Simulation summary

With r²SCAN, we obtain for tetragonal La2Ni4GeSi3 in No. 115 a colour parameter L* of 73, an a* (CIELAB colour) of -3, a yellowness (b*) of 5 and a C*_ab of 6.
Calculations on cubic EuMgNiH4 in No. 198 with r²SCAN yield an incompressibility of 54 GPa.
With r²SCAN+U+rVV10 shifted to the HSE06 gap, we obtain for rhombohedral Na2CaMnBr6 in No. 146 a direct absorption onset at α = 1 μm⁻¹ of 5.27 eV, a theoretical blueshift of the absorption onset from the bandgap of 0.04 eV, a direct absorption onset at α = 10 μm⁻¹ of 5.67 eV, an optical absorption coefficient for vertical transitions at a wavelength of 589 nm of 0.00 per μm and a photovoltaic efficiency limit of a 0.5 μm film from direct optical transitions of 0.0 %.
Calculations on hexagonal V4GaC2P in No. 187 with r²SCAN yield a V 3d orbital occupancy per atom of 3.9, a barycentre of the filled part of the V 3d band referenced to the Fermi energy of -2.94 eV, a Ga 4s orbital occupancy per atom of 1.2, a barycentre of the filled part of the Ga 4s band referenced to the Fermi energy of -6.60 eV, a Ga 4p orbital occupancy per atom of 2.3 and a barycentre of the filled part of the Ga 4p band referenced to the Fermi energy of -3.40 eV.